Relaxed structures from a DFT study of these cases:
- interstitial C in TiSi2 (Fddd)
- interstitial C next to a vacancy of Ti in TiSi2 (Fddd)
- C on Si's site in TiSi2 (Fddd)
- interstitial C next to a vacancy of Si in TiSi2 (Fddd)

They can include metastable forms and reference structures, such as a clean host or a free molecule. Learned potentials proposed many of the starting structures, and made any amorphous part.

A periodic cell (CSi128Ti64), relaxed in r2SCAN:
193
Lattice="9.5576 8.2293 8.5228 -9.5576 -8.2293 8.5228 9.5576 -8.2293 -8.5228" pbc="T T T"
Si 8.36 -8.93 -6.389
Si 4.782 -11.002 -4.259
Si 7.171 -9.556 -4.259
Ti 4.789 -8.216 -4.267
Si 7.18 -6.893 -4.251
Ti 11.942 -4.117 -4.258
Si 4.708 -5.47 -4.163
Si 9.55 -5.443 -4.246
Ti 7.168 -4.115 -4.152
Si 3.582 -13.066 -2.131
Ti 3.581 -10.291 -2.129
Si 5.974 -8.951 -2.131
Si 3.583 -7.514 -2.131
Si 8.373 -7.512 -2.125
Ti 5.979 -6.173 -2.11
Ti 10.761 -6.177 -2.123
Si 3.554 -4.818 -2.097
Si 8.38 -4.84 -2.09
Si 13.148 -4.838 -2.13
Si 5.956 -3.39 -2.09
Si 10.782 -3.411 -2.097
Ti 3.576 -2.052 -2.123
Ti 8.357 -2.056 -2.11
Ti 13.144 -2.056 -2.13
Si 0.021 -15.132 0
Si 2.376 -13.677 -0.004
Ti 4.769 -12.342 0.001
Si 2.377 -11.008 0.003
Si 4.774 -9.568 -0.003
Ti 2.383 -8.232 -0.001
Ti 7.169 -8.231 0
Si 4.773 -6.895 0
Si 9.566 -6.895 0.005
Si 2.37 -5.458 0.01
Si 7.168 -5.455 0.011
Si 11.956 -5.455 0.004
Ti 4.769 -4.115 0.013
Ti 9.567 -4.114 0.013
Si 2.38 -2.775 0.004
Si 7.168 -2.774 0.011
Si 11.966 -2.772 0.01
Si 4.77 -1.334 0.005
Si 9.564 -1.334 0
Si 14.341 -1.334 -0.001
Ti 7.167 0.002 0
Ti 16.723 -0.004 -0.004
Ti -1.229 -14.323 2.111
Si 1.187 -13.07 2.13
Si 3.576 -11.621 2.133
Ti 1.168 -10.297 2.132
Ti 5.97 -10.289 2.128
Si -1.202 -8.993 2.117
Si 3.58 -8.952 2.126
Si 8.366 -8.952 2.128
Si 1.187 -7.513 2.128
Si 5.969 -7.513 2.125
Ti -1.2 -6.177 2.132
Ti 3.574 -6.178 2.125
Ti 8.368 -6.174 2.126
Si 1.184 -4.832 2.136
Si 5.968 -4.838 2.119
Si 10.769 -4.833 2.127
Si -1.197 -3.389 2.132
Si 3.568 -3.396 2.127
Si 8.368 -3.391 2.119
Si 13.152 -3.398 2.136
Ti 5.968 -2.056 2.126
Ti 10.762 -2.051 2.125
Ti 15.536 -2.053 2.132
Ti 1.186 -2.049 2.13
Si 3.576 -0.716 2.131
Si 8.367 -0.716 2.125
Si 13.15 -0.717 2.128
Si 1.181 0.734 2.14
Si 5.97 0.723 2.128
Si 10.757 0.723 2.126
Si 15.538 0.763 2.117
Si -1.133 -11.595 2.316
Si 7.173 -6.897 4.242
Si 9.579 -5.462 4.237
Si 4.768 -5.443 4.237
Ti 7.168 -4.115 4.214
Si 4.758 -2.767 4.237
Si 9.569 -2.787 4.237
Si 7.163 -1.332 4.242
Si -4.771 -11.016 4.277
Si 4.777 -11.009 4.261
Si -2.401 -9.565 4.272
Si 2.391 -9.564 4.261
Si 7.17 -9.568 4.255
Ti -4.778 -8.23 4.27
Ti -0.01 -8.242 4.256
Ti 4.776 -8.228 4.255
Si -2.392 -6.903 4.264
Si 2.379 -6.894 4.256
Si -4.779 -5.451 4.263
Si -0.003 -5.456 4.263
Ti -2.389 -4.115 4.263
Ti 2.387 -4.115 4.263
Ti 11.95 -4.115 4.263
Si 0 -2.778 4.263
Si 2.382 -1.335 4.262
Si 11.957 -1.336 4.256
Ti -0.001 0 4.27
Ti 4.774 0.002 4.257
Ti 9.56 -0.001 4.255
Si 2.387 1.338 4.264
Si 7.167 1.339 4.255
Si 11.946 1.334 4.261
Si 4.778 2.779 4.259
Si 9.559 2.78 4.261
Ti 11.952 4.117 4.265
Si 0.071 -10.988 4.36
Ti 5.955 -6.18 6.338
Si 8.386 -4.794 6.315
Si 5.951 -3.435 6.315
Ti 8.381 -2.049 6.338
Si 5.971 -8.959 6.384
Si -3.594 -8.947 6.398
Si 1.196 -8.944 6.392
Si -5.977 -7.508 6.396
Si -1.195 -7.507 6.392
Si 3.576 -7.508 6.382
Si 8.365 -7.52 6.379
Ti -3.587 -6.172 6.394
Ti 1.198 -6.168 6.393
Ti 10.75 -6.173 6.383
Si -1.195 -4.836 6.395
Si 3.59 -4.834 6.399
Si -3.584 -3.393 6.395
Si 1.197 -3.393 6.392
Si 10.747 -3.395 6.399
Ti -1.192 -2.057 6.394
Ti 3.586 -2.056 6.383
Si 1.198 -0.721 6.396
Si 5.972 -0.709 6.379
Si 10.761 -0.722 6.382
Si 3.584 0.724 6.392
Si 8.366 0.729 6.384
Ti 5.976 2.055 6.388
Ti 10.75 2.056 6.393
Si 8.362 3.394 6.39
Si 5.974 4.835 6.39
Si 10.746 4.838 6.393
Si 7.287 -5.632 8.294
Si 7.049 -2.597 8.294
Ti -7.177 -8.223 8.527
Ti 2.396 -8.227 8.522
Si -4.784 -6.889 8.524
Si 0.004 -6.89 8.52
Si 4.783 -6.898 8.501
Si -2.391 -5.45 8.522
Si 2.402 -5.451 8.526
Ti 0.01 -4.117 8.524
Ti 4.851 -4.115 8.533
Ti 9.485 -4.114 8.533
Si -2.388 -2.779 8.522
Si 2.403 -2.782 8.519
Si 0.005 -1.34 8.524
Si 4.757 -1.326 8.523
Si 9.553 -1.331 8.501
Ti 2.399 -0.007 8.527
Ti 7.171 0.004 8.519
Si 4.786 1.334 8.523
Si 9.553 1.334 8.522
Si 7.169 2.779 8.522
Ti 4.784 4.115 8.524
Ti 9.552 4.115 8.524
Si 7.167 5.451 8.522
Si 9.551 6.895 8.523
C 7.168 -4.115 9.459
Ti 6.008 -2.135 10.634
Ti -5.984 -6.169 10.651
Ti -1.191 -6.169 10.65
Ti 3.611 -6.161 10.655
Si -3.587 -4.835 10.651
Si 1.202 -4.838 10.656
Si -1.192 -3.395 10.651
Si 3.592 -3.389 10.653
Ti 1.205 -2.06 10.651
Si 3.597 -0.734 10.662
Si 1.203 0.716 10.654
Si 5.977 0.701 10.657
Ti 3.593 2.049 10.653
Si 5.976 3.389 10.655
Si 5.912 -4.864 10.839
Ti -2.389 -4.115 12.781
Si 0.001 -2.779 12.781
Si 2.392 -1.338 12.787
Ti 0.005 -0.002 12.78
Si 2.397 1.335 12.785
Ti -1.197 -2.055 14.911
Si 1.195 -0.724 14.915

A periodic cell (CSi128Ti63), relaxed in r2SCAN:
192
Lattice="9.5576 8.2293 8.5228 -9.5576 -8.2293 8.5228 9.5576 -8.2293 -8.5228" pbc="T T T"
Si 8.36 -8.942 -6.396
Ti 8.368 -6.183 -6.405
Si 4.777 -11.012 -4.257
Si 7.169 -9.564 -4.263
Ti 4.777 -8.227 -4.255
Ti 9.56 -8.221 -4.266
Si 7.164 -6.892 -4.266
Si 9.562 -5.436 -4.272
Si 3.569 -13.025 -2.123
Ti 3.57 -10.316 -2.123
Si 5.961 -8.951 -2.128
Si 3.578 -7.519 -2.121
Si 8.36 -7.51 -2.129
Ti 5.973 -6.173 -2.132
Ti 10.748 -6.168 -2.135
Si 3.582 -4.835 -2.132
Si 8.355 -4.849 -2.122
Si 13.13 -4.832 -2.143
Si 5.971 -3.383 -2.131
Si 10.743 -3.387 -2.099
Ti 13.151 -2.068 -2.092
Ti 8.352 -2.048 -2.093
Si 2.428 -13.633 -0.038
Ti -0.001 -12.333 0.015
Si 4.746 -9.646 -0.015
Si 0.012 -9.547 0.045
Ti 2.376 -8.194 0.024
Ti 7.157 -8.242 -0.006
Si 4.776 -6.896 -0.005
Si 9.556 -6.89 -0.003
Si 7.161 -5.455 0.002
Si 2.382 -5.425 -0.006
Si 11.942 -5.449 -0.005
Ti 4.773 -4.119 0
Ti 9.548 -4.117 0.012
Ti 14.328 -4.107 -0.008
Si 2.39 -2.767 -0.003
Si 7.161 -2.79 0.013
Si 11.939 -2.771 0.019
Si 4.779 -1.342 0.001
Si 9.561 -1.345 0.026
Si 14.341 -1.327 0.009
Ti 7.178 -0.01 0.001
Ti 11.953 0.003 0.015
Si 1.612 -10.596 1.59
Si 3.701 -8.9 2.049
Si 1.233 -13.178 2.073
Si -1.37 -11.726 2.055
Si 3.721 -11.719 2.113
Ti 5.99 -10.294 2.121
Si 8.364 -8.95 2.124
Si -1.278 -8.821 2.13
Si 5.983 -7.497 2.124
Si 1.15 -7.342 2.114
Ti 3.574 -6.161 2.12
Ti 8.359 -6.175 2.129
Ti -1.206 -6.118 2.128
Si 1.186 -4.816 2.127
Si 5.97 -4.839 2.131
Si 10.745 -4.84 2.129
Si -1.198 -3.375 2.127
Si 3.584 -3.395 2.128
Si 8.362 -3.392 2.142
Si 13.144 -3.392 2.132
Ti 5.975 -2.056 2.136
Ti 10.749 -2.063 2.145
Ti 15.53 -2.054 2.134
Ti 1.194 -2.047 2.127
Si 3.587 -0.713 2.124
Si 8.365 -0.726 2.146
Si 13.142 -0.726 2.142
Si 1.204 0.714 2.124
Si 5.984 0.713 2.128
Si 10.753 0.716 2.144
Si 15.525 0.72 2.131
Ti 8.373 2.05 2.137
Ti 13.137 2.052 2.136
C 1.16 -10.247 3.368
Ti 2.359 -12.28 4.248
Ti 4.754 -8.244 4.241
Ti 11.946 -4.126 4.247
Si 4.784 2.779 4.248
Ti -2.382 -12.335 4.251
Si -0.122 -11.116 4.34
Si 4.772 -11.005 4.259
Si -2.39 -9.568 4.272
Si 7.172 -9.567 4.256
Ti 0.026 -8.283 4.25
Ti -4.777 -8.226 4.259
Si -2.383 -6.891 4.255
Si 2.384 -6.9 4.263
Si 7.165 -6.897 4.259
Si -4.782 -5.452 4.264
Si 9.552 -5.459 4.26
Si 0.003 -5.449 4.268
Si 4.776 -5.449 4.256
Ti -2.386 -4.116 4.251
Ti 2.389 -4.108 4.262
Ti 7.163 -4.122 4.262
Si 0.003 -2.766 4.257
Si 4.776 -2.773 4.258
Si 9.567 -2.799 4.285
Si 2.391 -1.331 4.256
Si 7.171 -1.343 4.27
Si 11.953 -1.339 4.266
Ti 4.782 0.001 4.258
Ti 9.569 -0.017 4.286
Si 2.395 1.349 4.257
Si 7.173 1.329 4.264
Si 11.949 1.329 4.273
Si 9.565 2.773 4.267
Si 14.33 2.776 4.265
Ti 7.171 4.108 4.263
Ti 11.947 4.112 4.26
Si 2.481 -9.447 4.364
Ti -5.973 -10.287 6.389
Si 1.195 -8.951 6.434
Si 5.969 -8.953 6.388
Si -3.59 -8.948 6.396
Si -5.972 -7.506 6.383
Si -1.181 -7.509 6.389
Si 3.59 -7.498 6.404
Si 8.361 -7.51 6.387
Ti -3.573 -6.167 6.389
Ti 1.198 -6.168 6.397
Ti 5.97 -6.168 6.39
Ti 10.753 -6.17 6.393
Si -1.185 -4.833 6.389
Si 3.58 -4.835 6.392
Si 8.369 -4.82 6.392
Si -3.566 -3.39 6.374
Si 1.195 -3.393 6.39
Si 5.964 -3.403 6.385
Si 10.766 -3.391 6.386
Ti -1.189 -2.052 6.387
Ti 3.58 -2.055 6.386
Ti 8.367 -2.052 6.41
Si 10.774 -0.787 6.446
Si 1.194 -0.713 6.388
Si 5.97 -0.721 6.384
Si 3.582 0.729 6.387
Si 8.363 0.718 6.393
Ti 10.752 2.049 6.403
Ti 5.97 2.06 6.386
Si 8.366 3.39 6.39
Si 5.977 4.835 6.392
Si 10.754 4.836 6.39
Ti -7.161 -8.22 8.512
Ti 7.17 -8.218 8.521
Si -4.769 -6.905 8.507
Si 0.01 -6.898 8.527
Si 4.779 -6.892 8.526
Si 9.565 -6.886 8.512
Si -2.356 -5.469 8.515
Si 7.162 -5.453 8.519
Si 2.392 -5.449 8.525
Ti -4.714 -4.149 8.495
Ti 0.009 -4.119 8.52
Ti 4.771 -4.113 8.518
Si -2.372 -2.786 8.514
Si 2.387 -2.774 8.52
Si 7.133 -2.738 8.495
Si 0.004 -1.337 8.519
Si 4.76 -1.325 8.521
Ti 2.387 0.005 8.518
Ti 7.162 -0.002 8.515
Si 4.769 1.344 8.518
Si 9.527 1.345 8.518
Si 7.158 2.796 8.513
Ti 9.55 4.133 8.518
Si 7.164 5.463 8.522
Si 9.557 6.899 8.519
Ti -5.967 -6.177 10.633
Si -3.547 -4.86 10.646
Si 5.949 -4.852 10.649
Ti 5.958 -2.048 10.648
Si 5.968 0.741 10.649
Si 5.96 3.401 10.649
Si 1.196 -4.84 10.655
Si -1.184 -3.4 10.653
Si 3.578 -3.397 10.65
Ti 1.195 -2.056 10.653
Si 3.577 -0.712 10.653
Si 1.191 0.719 10.65
Ti 3.579 2.065 10.652
Si 0.002 -2.781 12.783
Si 4.767 -2.781 12.778
Si 2.389 -1.336 12.784
Ti -0.004 -0.002 12.781
Si 2.386 1.336 12.782
Ti -1.194 -2.057 14.912
Si 1.195 -0.72 14.912

A periodic cell (CSi128Ti63), relaxed in r2SCAN:
192
Lattice="9.5576 8.2293 8.5228 -9.5576 -8.2293 8.5228 9.5576 -8.2293 -8.5228" pbc="T T T"
Si 8.366 -8.927 -6.4
Si 4.784 -11.004 -4.262
Si 7.176 -9.565 -4.264
Ti 4.79 -8.222 -4.272
Si 7.15 -6.906 -4.265
Si 4.798 -5.447 -4.266
Ti 11.873 -4.148 -4.25
Si 9.419 -5.659 -4.022
Si 3.602 -13.04 -2.154
Si 3.59 -7.512 -2.15
Ti 3.58 -10.287 -2.128
Si 5.97 -8.956 -2.133
Si 8.36 -7.53 -2.12
Ti 5.975 -6.177 -2.125
Ti 10.776 -6.173 -2.079
Si 3.588 -4.832 -2.137
Si 8.341 -4.789 -2.057
Si 13.138 -4.829 -2.124
Si 5.983 -3.392 -2.147
Si 10.748 -3.407 -2.072
Ti 8.366 -2.061 -2.107
Si 2.451 -13.699 -0.092
Ti 4.748 -12.312 0.009
Si 4.769 -9.563 -0.009
Ti 2.391 -8.202 -0.033
Ti 7.164 -8.226 0
Si 0.005 -6.917 0.003
Si 4.769 -6.887 -0.004
Si 9.554 -6.896 0.016
Si 7.149 -5.46 0.017
Si 2.388 -5.441 -0.006
Si 11.961 -5.445 0.028
Ti 4.777 -4.11 -0.009
Ti 9.558 -4.116 0.045
Si 2.385 -2.768 -0.005
Si 7.162 -2.78 0.011
Si 11.964 -2.773 0.015
Si 4.768 -1.331 0.002
Si 9.562 -1.331 0.007
Si 14.341 -1.339 -0.005
Ti 2.378 0.007 0.007
Ti 7.161 0.004 0.007
Ti 11.951 0 0.005
Si 2.282 -10.935 0.081
Si 0.096 -9.66 0.069
Si 1.258 -13.013 1.939
Si -1.211 -11.614 1.937
Ti -1.161 -14.33 2.145
Si 3.551 -11.608 2.149
Ti 5.944 -10.288 2.131
Si -1.148 -8.984 2.149
Si 3.569 -8.93 2.096
Si 8.356 -8.946 2.129
Si 1.201 -7.499 2.123
Si 5.954 -7.515 2.125
Ti -1.186 -6.173 2.127
Ti 3.577 -6.162 2.127
Ti 8.356 -6.174 2.13
Si 1.193 -4.858 2.126
Si 5.958 -4.834 2.126
Si 10.757 -4.837 2.141
Si -1.191 -3.39 2.131
Si 3.573 -3.392 2.119
Si 8.359 -3.389 2.138
Si 13.155 -3.396 2.133
Ti 5.967 -2.05 2.132
Ti 10.756 -2.056 2.13
Ti 15.537 -2.051 2.13
Ti 1.189 -2.048 2.127
Si 3.575 -0.711 2.134
Si 8.359 -0.718 2.13
Si 13.148 -0.719 2.13
Si 5.968 0.729 2.138
Si 10.754 0.72 2.129
Si 15.544 0.735 2.117
Si 1.186 0.801 2.139
Ti 8.356 2.061 2.134
C 0.015 -12.411 3.337
Ti -2.309 -12.333 4.238
Si -4.766 -11.002 4.25
Si 2.345 -9.623 4.181
Ti 4.75 -8.258 4.244
Si 2.383 -6.91 4.247
Si 7.155 -6.896 4.248
Si 9.556 -5.455 4.244
Ti 7.154 -4.114 4.239
Ti 11.956 -4.115 4.246
Si 4.76 -2.771 4.247
Si 4.759 -11.013 4.271
Si -2.368 -9.559 4.277
Si 7.164 -9.573 4.253
Ti -4.774 -8.225 4.266
Ti 0 -8.198 4.279
Ti 9.551 -8.233 4.258
Si -2.382 -6.89 4.262
Si -4.764 -5.453 4.258
Si 4.768 -5.452 4.251
Si 0.001 -5.442 4.259
Ti -2.385 -4.113 4.262
Ti 2.386 -4.106 4.256
Si 0.002 -2.778 4.261
Si 9.557 -2.777 4.251
Si 2.385 -1.332 4.261
Si 7.164 -1.333 4.262
Si 11.952 -1.331 4.258
Ti 0.002 -0.012 4.261
Ti 4.772 0.003 4.265
Ti 9.557 0.002 4.253
Si 2.384 1.322 4.282
Si 7.166 1.334 4.266
Si 11.952 1.34 4.254
Si 4.763 2.773 4.261
Si 9.562 2.776 4.263
Ti 7.16 4.105 4.263
Si 0.179 -10.808 4.384
Si 8.334 -4.839 6.33
Ti -5.969 -10.29 6.387
Ti 3.574 -10.283 6.391
Si -3.585 -8.956 6.399
Si 1.212 -8.96 6.399
Si 5.963 -8.958 6.382
Si -5.976 -7.51 6.397
Si -1.197 -7.508 6.41
Si 3.574 -7.516 6.382
Si 8.349 -7.52 6.382
Ti -3.585 -6.177 6.393
Ti 1.19 -6.189 6.384
Ti 5.958 -6.181 6.377
Ti 10.74 -6.16 6.379
Si -1.196 -4.832 6.396
Si 3.572 -4.845 6.385
Si -3.585 -3.39 6.396
Si 1.194 -3.399 6.393
Si 5.945 -3.414 6.355
Si 10.781 -3.374 6.356
Ti -1.194 -2.059 6.396
Ti 3.582 -2.058 6.39
Ti 8.376 -2.055 6.38
Si 1.197 -0.731 6.4
Si 5.978 -0.719 6.395
Si 10.742 -0.734 6.386
Si 3.597 0.712 6.406
Si 8.374 0.709 6.399
Ti 10.757 2.044 6.396
Ti 5.975 2.06 6.393
Si 8.367 3.385 6.392
Si 5.969 4.833 6.395
Si 10.752 4.833 6.386
Ti 8.359 6.169 6.388
Ti 9.544 -4.15 8.383
Si 7.101 -2.768 8.42
Ti 7.167 -8.234 8.508
Si -4.781 -6.893 8.529
Si -0.002 -6.889 8.529
Si 4.778 -6.898 8.514
Si 9.544 -6.901 8.513
Si 2.385 -5.455 8.519
Si 7.17 -5.455 8.504
Si -2.401 -5.446 8.528
Ti -0.006 -4.112 8.528
Ti 4.78 -4.127 8.513
Si -2.39 -2.775 8.531
Si 2.392 -2.782 8.523
Si -0.003 -1.341 8.529
Si 4.78 -1.341 8.528
Ti 2.397 -0.003 8.53
Ti 7.2 -0.039 8.539
Si 4.796 1.332 8.534
Si 7.174 2.772 8.525
Ti 4.784 4.111 8.524
Ti 9.557 4.123 8.52
Si 7.168 5.448 8.521
Si 9.554 6.901 8.518
Ti 3.595 -6.17 10.65
Si 5.995 -4.836 10.645
Si 3.597 -3.398 10.646
Ti -6.009 -6.155 10.65
Si -3.609 -4.827 10.654
Si 1.197 -4.834 10.654
Si -1.203 -3.399 10.659
Ti 1.199 -2.061 10.655
Ti 6.028 -2.075 10.651
Si 3.594 -0.719 10.661
Si 1.199 0.715 10.658
Si 5.996 0.704 10.658
Ti 3.596 2.049 10.663
Si 5.984 3.392 10.652
Ti 2.404 -4.11 12.777
Si -0.003 -2.78 12.781
Si 2.394 -1.338 12.784
Si 2.391 1.336 12.789
Si 1.194 -0.72 14.913

A periodic cell (CSi127Ti64), relaxed in r2SCAN:
192
Lattice="9.5576 8.2293 8.5228 -9.5576 -8.2293 8.5228 9.5576 -8.2293 -8.5228" pbc="T T T"
Si 8.315 -8.961 -6.409
Ti 8.382 -6.198 -6.4
Si 4.781 -11.008 -4.262
Si 7.17 -9.574 -4.263
Ti 4.782 -8.227 -4.264
Si 7.173 -6.888 -4.278
Si 4.777 -5.451 -4.259
Si 9.558 -5.44 -4.28
Ti 11.943 -4.136 -4.278
Si 8.385 -7.52 -2.173
Ti 10.761 -6.185 -2.164
Si 3.583 -13.07 -2.13
Ti 3.586 -10.288 -2.131
Si 5.979 -8.949 -2.138
Si 3.585 -7.507 -2.134
Ti 5.983 -6.179 -2.139
Si 8.371 -4.85 -2.138
Si 3.587 -4.834 -2.125
Si 13.139 -4.848 -2.143
Si 5.972 -3.4 -2.129
Si 10.759 -3.401 -2.137
Ti 3.581 -2.062 -2.116
Ti 8.364 -2.066 -2.134
Ti 13.142 -2.061 -2.133
Si 2.383 -13.645 0.001
Ti 0 -12.345 0.002
Ti 4.78 -12.338 -0.005
Si 2.389 -11.006 -0.001
Si -0.001 -9.562 0.002
Si 4.782 -9.562 -0.004
Ti 2.391 -8.221 0.001
Ti 7.178 -8.226 -0.017
Si 0 -6.887 0.002
Si 4.782 -6.886 -0.004
Si 9.562 -6.894 -0.019
Si 11.944 -5.456 -0.011
Si 2.386 -5.437 0.003
Si 7.169 -5.448 -0.007
Ti 4.772 -4.102 0.007
Ti 9.557 -4.115 -0.006
Si 7.166 -2.776 -0.002
Si 11.945 -2.781 -0.003
Si 2.369 -2.749 0.027
Si 4.771 -1.327 0.014
Si 9.553 -1.337 -0.001
Si 14.333 -1.337 -0.001
Ti 7.16 0.002 0.006
Ti 11.945 -0.002 -0.001
Ti 2.311 0.071 0.19
Si 1.19 -13.079 2.116
Si -1.194 -11.625 2.13
Si 3.583 -11.631 2.126
Ti 1.195 -10.285 2.13
Ti 5.973 -10.289 2.128
Si -1.196 -8.951 2.133
Si 3.585 -8.954 2.128
Si 8.364 -8.951 2.126
Si 1.194 -7.507 2.132
Si 5.977 -7.511 2.122
Ti -1.197 -6.167 2.132
Ti 3.585 -6.172 2.13
Ti 8.365 -6.173 2.123
Si 1.195 -4.809 2.133
Si 5.975 -4.839 2.128
Si 10.753 -4.837 2.125
Si -1.188 -3.388 2.128
Si 3.583 -3.394 2.141
Si 8.364 -3.394 2.128
Si 13.143 -3.394 2.129
Ti 5.98 -2.063 2.135
Ti 10.753 -2.058 2.129
Ti 15.532 -2.055 2.131
Si 8.365 -0.722 2.132
Si 13.14 -0.721 2.13
Si 5.98 0.716 2.143
Si 10.752 0.721 2.13
Si 15.524 0.725 2.123
Ti 3.542 2.01 2.12
Ti 8.363 2.058 2.131
Ti 13.142 2.058 2.132
Ti 1.202 -1.95 2.153
Si 3.627 -0.742 2.183
C 1.476 0.57 2.402
Ti 0.078 0.026 4.126
Si 0.011 -2.765 4.249
Si 2.334 1.305 4.154
Si 4.773 2.765 4.239
Ti -2.389 -12.344 4.26
Si -4.783 -11.002 4.268
Si 0.003 -11.016 4.258
Si 4.775 -11.016 4.258
Si -2.392 -9.564 4.266
Si 2.39 -9.572 4.259
Si 7.17 -9.567 4.258
Ti -4.788 -8.226 4.281
Ti -0.001 -8.228 4.262
Ti 4.781 -8.231 4.257
Si -2.393 -6.891 4.265
Si 2.39 -6.894 4.26
Si 7.17 -6.895 4.255
Si -4.779 -5.451 4.265
Si 4.78 -5.453 4.261
Si 9.555 -5.453 4.258
Si 0.002 -5.447 4.262
Ti -2.384 -4.114 4.258
Ti 2.394 -4.125 4.268
Ti 7.169 -4.117 4.26
Ti 11.947 -4.117 4.261
Si 4.79 -2.784 4.273
Si 9.558 -2.778 4.26
Si 2.441 -1.381 4.3
Si 7.174 -1.338 4.266
Si 11.949 -1.337 4.261
Ti 4.796 -0.003 4.28
Ti 9.56 0 4.263
Si 7.175 1.337 4.264
Si 11.947 1.339 4.263
Si 9.559 2.78 4.263
Ti 7.164 4.11 4.257
Ti 11.946 4.119 4.269
Si -3.59 -8.953 6.402
Si 1.194 -8.956 6.391
Si 5.971 -8.952 6.386
Si -6.003 -7.518 6.445
Si -1.198 -7.511 6.395
Si 3.582 -7.514 6.389
Si 8.367 -7.504 6.39
Ti -3.593 -6.179 6.4
Ti 1.194 -6.174 6.391
Ti 5.973 -6.174 6.39
Ti 10.752 -6.163 6.391
Si -1.196 -4.838 6.391
Si 3.588 -4.841 6.397
Si 8.362 -4.833 6.393
Si -3.58 -3.398 6.39
Si 1.197 -3.394 6.393
Si 5.981 -3.4 6.398
Si 10.752 -3.392 6.391
Ti -1.189 -2.065 6.386
Ti 3.595 -2.065 6.412
Ti 8.367 -2.057 6.395
Si 1.192 -0.725 6.363
Si 5.981 -0.724 6.403
Si 10.756 -0.72 6.394
Si 3.577 0.721 6.38
Si 8.365 0.72 6.395
Ti 5.97 2.055 6.386
Ti 10.753 2.063 6.395
Si 8.361 3.398 6.39
Si 5.972 4.834 6.387
Si 10.755 4.848 6.4
Ti 7.155 -8.221 8.512
Si -4.784 -6.884 8.54
Si 0 -6.894 8.524
Si 4.77 -6.891 8.518
Si 9.527 -6.883 8.491
Si -2.391 -5.454 8.523
Si 2.386 -5.452 8.525
Si 7.163 -5.448 8.528
Ti -0.001 -4.113 8.522
Ti 4.78 -4.114 8.527
Si -2.388 -2.775 8.519
Si 2.387 -2.78 8.528
Si 7.169 -2.773 8.526
Si 0.005 -1.334 8.516
Si 4.782 -1.333 8.534
Ti 2.388 -0.004 8.513
Ti 7.169 0.005 8.529
Si 4.772 1.333 8.518
Si 7.165 2.78 8.521
Ti 4.774 4.11 8.516
Ti 9.553 4.117 8.521
Si 7.167 5.454 8.521
Si 9.54 6.921 8.536
Si -3.584 -4.831 10.648
Si 1.196 0.726 10.65
Si 1.194 -4.833 10.656
Si 5.969 -4.831 10.657
Si -1.195 -3.392 10.653
Si 3.583 -3.392 10.66
Ti 1.195 -2.055 10.658
Ti 5.974 -2.059 10.66
Si 3.584 -0.72 10.66
Si 5.967 0.721 10.66
Ti 3.582 2.059 10.654
Si 5.971 3.395 10.653
Si -0.002 -2.779 12.79
Si 2.387 -1.332 12.799
Ti 0.005 -0.002 12.788
Si 2.391 1.332 12.792
Ti -1.189 -2.045 14.922
Si 1.209 -0.705 14.955
